Compound  Space group  Case  Theory  Remark  Result
monoclinic Mn2Fe  C2/c  (001)-oriented surface, 9.8 Å film  vdW-DF3-opt1  doubtful: it includes the strain energy of another functional's geometry  surface energy 3.2 J/m²
tetragonal CrCo4  I4/m  (001)-oriented surface, 3.4 Å film  PBEsol  doubtful: the cells may be in different spin or electronic states, so their differences needn't come from the stated change  electronic density of states near the Fermi level (within about 0.2 eV) 1.554 states/eV per atom; DOS spin polarization near E_F -0.79 %; largest atomic spin magnetic moment 3.441 μB
Al6PAs5  P-4m2  neutral Al interstitial, 48-atom cell, from the pure elements  PBEsol  -  formation energy E_f 3.3 eV
Zr2TiSnO8  Pmma  -  MACE-MPA-0 (machine-learned potential)  -  ΔE_f -3.0 eV/atom
trigonal La3Bi2Te  P-3m1  V_{Te}^0, 24-atom cell, from the pure elements  HSE06  doubtful: it includes the strain energy of another functional's geometry  formation energy E_f 4.5 eV
Sc4SiPS2  -  (100) thin film, about 10 Å thick, with Al for the outermost Sc  r2SCAN  doubtful  electronic density of states near the Fermi level (within about 0.2 eV) 0.222 states/eV per atom
CsCdAs  P4/nmm  (100) surface, 13.8 Å film  HSE06  -  ionisation energy 3.1 eV
orthorhombic Cu10Hg4AlGa  Cmmm  -  PET-OMAD-S (machine-learned potential)  -  Debye temperature from elastic constants 218.4 K